Calculated properties

monoclinic RuAs$_{4}$ [P2$_{1}$/c, no. 14] by DFT-PBE → enthalpy of formation -0.1 eV atom⁻¹